DFT results

triclinic C10H8Cl2AgI2N2 [P-1], -2.4% (001) biaxial strain by rVV10 -> electronic DOS in a window of about ±0.4 eV centered on the Fermi energy 0.118 states/eV per atom, ΔE vs. the undeformed cell 1.435 meV per atom, average in-plane stress (tensile positive) -0.780 GPa
monoclinic PdCo3Te8 [C2/m] by HSE06 -> electronic DOS in a window of about ±0.4 eV centered on the Fermi energy 0.303 states/eV per atom
orthorhombic Ge3SeTe2 [Pmmn], under uniaxial strain of +2.4% in the [100] direction, other dimensions fixed by BEEF-vdW -> ΔE vs. the undeformed cell 3.581 meV per atom, uniaxial stress (tension positive) 1.736 GPa
cubic GaCoPdHf [F-43m] by PBEsol -> Θ_D (elastic) 206.1 K
orthorhombic AgPd3Fe [Cmcm] by HSE06 -> magnetization M 0.86 μ_B/atom
tetragonal GaCu2AsSe4 [I-4] by PET-OMat-S+D3(BJ) (machine-learned potential) (remark: without LO-TO splitting) -> maximum zone-center phonon frequency (no LO-TO splitting) 230 cm-1
D03-ordered AlFe3, +2% (111) biaxial strain by WC -> calculated band-gap energy 0.00 eV; vs experiment: unstrained AlFe3 (Fm-3m): band gap 0 eV (metallic, no gap)
monoclinic Au2AgCsSe2 [C2/m], +0.8% (001) biaxial strain by PBEsol -> hole eff. mass (directional harmonic avg.) 0.419 mₑ, ΔE vs. the undeformed cell 0.246 meV per atom, average in-plane stress (tensile positive) 0.152 GPa
C2H6N4Se2 [P21/c] by BEEF-vdW -> hole eff. mass (directional harmonic avg.) 1.970 mₑ
rhombohedral ordered Cd0.75Zn0.25Se0.5Te0.5 [R3m] by LDA -> V/N 28.3 Å^3/atom
monoclinic Ga4BAs3Sb2 [Cm] by optB88-vdW -> effective mass of electrons 0.03 mₑ
tetragonal Pd9FeTi2 [P4/mmm], under +3% shear between [001] and [100] by HSE06 (remark: doubtful: the cell isn't fully relaxed) -> electronic DOS in a window of about ±0.4 eV centered on the Fermi energy 0.291 states/eV per atom, spin polarisation near the Fermi level -5.13 %, max. atomic spin moment m_s 3.759 μB, ΔE vs. the undeformed cell 2.331 meV per atom, shear stress σ_s 3.234 GPa
BeAg2GeTe3S [P1] by rMGGAC -> hole eff. mass (directional harmonic avg.) 0.329 mₑ, median energy of optical excitations 4.773 eV
Cu2ZnPbSe3Te [Cm] by PBEsol -> formation energy from the elements -0.24 eV per atom
Ti3Fe2Co [Cm], on the lattice of Mn3Fe2Co by PBEsol -> magnetization M 0.23 μ_B/atom
Fe2Ir [Cmcm] by N12 (remark: not the ground state) -> magnetization M 0.00 μ_B/atom
cubic SnHfSr2O6 [Fm-3m], at 10 GPa by HSE06 -> calculated minimum direct band gap 6.351 eV
monoclinic AlSbSe4 [P2/m] by v2-sregTM -> calculated band-gap energy 0.00 eV
monoclinic C4H12CuN2O4 [P21/c], at 2 GPa by optB86b-vdW+U -> magnetization M 0.04 μ_B/atom
rhombohedral B5PAs3Sb [R3m], +1% (0001) biaxial strain by r2SCAN+D3(BJ) -> hole eff. mass (directional harmonic avg.) 0.271 mₑ
Ni2CuSn [P4/mmm] by revTPSS -> electronic DOS in a window of about ±0.2 eV centered on the Fermi energy 0.544 states/eV per atom, Fermi-surface average of v_F 4.657 10⁵ m/s
5H-BaCrO3 [P-3m1], on the lattice of BaVO3 by r2SCAN -> electronic DOS in a window of about ±0.4 eV centered on the Fermi energy 0.454 states/eV per atom, spin polarisation near the Fermi level 99.98 %, max. atomic spin moment m_s 2.054 μB
Mo2AuSe4 [Fd-3m] by PET-OMat-S (machine-learned potential) (remark: not the ground state) -> polycrystalline longitudinal sound velocity 3.910 km s⁻¹, S-wave velocity of the polycrystalline material 2.177 km s⁻¹, Θ_D (elastic) 253.6 K
Na2AgBiS4 [I-4] by HSE06 -> formation energy from the elements -0.49 eV per atom
trigonal InNiTlF6 [P312] by r2SCAN -> V/N 17.2 Å^3/atom
tetragonal In5Ni4 [I4/mmm] by PBEsol -> electronic DOS in a window of about ±0.2 eV centered on the Fermi energy 0.575 states/eV per atom
rhombohedral GdBaS2 [R-3m] by r2SCAN (remark: doubtful: it includes the strain energy of another functional's geometry) -> formation energy from the elements -2.31 eV per atom
monoclinic C18H15NO2 [P21] by LDA -> effective mass of electrons 2.78 mₑ
rhombohedral Pb3Cd2S3Se2 [R-3m] by AM05 (remark: doubtful: it includes the strain energy of another functional's geometry) -> formation energy from the elements -0.55 eV per atom
hexagonal Hf6Sb2As [P-62m] by HSE06 -> V/N 20.9 Å^3/atom
LuNbCo4 [F-43m] by HSE06 -> calculated band-gap energy 0.00 eV
trigonal In3N2Sb [P31m], under uniaxial strain of +2% in the [0001] direction, other dimensions fixed by r2SCAN -> mean nearest-neighbour distance 2.302 Å, minimum first-shell distance around N 2.154 Å, longest N–X distance (X = first-shell neighbor) 2.345 Å